Simulation summary

Calculations on Rb3Mn2F9 [C2] with r2SCAN+U+rVV10 yield a crystallographic density D_x of 4.04 g/cm3.
With r2SCAN meta-GGA, we obtain for hexagonal NaAuTe [#194] (spin-unpolarized) a crystallographic density D_x of 7.22 g/cm3, a crystal binding energy relative to isolated atoms of 2.87 eV per atom and an electronic DOS g(E_F) of 0.03 per eV per atom.
Calculations on monoclinic MgMnCl4 [#13] with r2SCAN+U yield an E_f of -1.9 eV per atom.
With r2SCAN+U, we obtain for triclinic Cs3MnO2(SeO3) [#2] a maximum on-site magnetic moment of 3.14 μB, a magnetization of 0.00 T and an energy gain of the FM state over the most stable alternative spin configuration of -62 meV per magnetic atom.
With r2SCAN+rVV10, we obtain for tetragonal K2LiAuO2 [#123] a magnetic moment per atom of 0.0 μ_B/atom.
With DFT (PBEsol), we obtain for monoclinic ZnTh2HfP2N8 [#5] a crystallographic density D_x of 8.60 g/cm3.
With r2SCAN+U, we obtain for rhombohedral Mn2TiReO6 [#146] an E_f of -2.3 eV per atom.
With r2SCAN meta-GGA, we obtain for trigonal Nb4Tl2C3 [#164] a V/N of 15 Å3/atom.